DFT results

Al3Sc (Pm-3m) (L12 structure, under a constant hydrostatic tension of 2 GPa, in tension along [100], other stresses relaxed, stress and strain counted from the hydrostatic state) was studied in r²SCAN (remark: past the first instability in r2SCAN), where its d(Al–Al) (most elongated Al–Al bond, tensile strain ε = 27.5%) equals 3.296 angstrom, its d(Al–Al) (most elongated Al–Al bond, tensile strain ε = 30%) equals 3.335 angstrom, its d(Al–Al) (most elongated Al–Al bond, tensile strain ε = 32.5%) equals 3.374 angstrom and its d(Al–Al) (most elongated Al–Al bond, tensile strain ε = 35%) equals 3.413 angstrom.
Within r²SCAN, PtAl2 (Fm-3m) (fluorite phase, relaxed tensile test along [100], constant confining pressure of 8 GPa, σ and ε referenced to the hydrostatically compressed crystal) (remark: past the first instability in r2SCAN) is found to have a d(Al–Al) (most elongated Al–Al bond, tensile strain ε = 25%) of 3.625 angstrom, a d(Al–Al) (most elongated Al–Al bond, tensile strain ε = 27.5%) of 3.698 angstrom, a d(Al–Al) (most elongated Al–Al bond, tensile strain ε = 30%) of 3.771 angstrom, a d(Al–Al) (most elongated Al–Al bond, tensile strain ε = 32.5%) of 3.843 angstrom, a d(Al–Al) (most elongated Al–Al bond, tensile strain ε = 35%) of 3.916 angstrom and a d(Al–Al) (most elongated Al–Al bond, tensile strain ε = 37.5%) of 3.988 angstrom.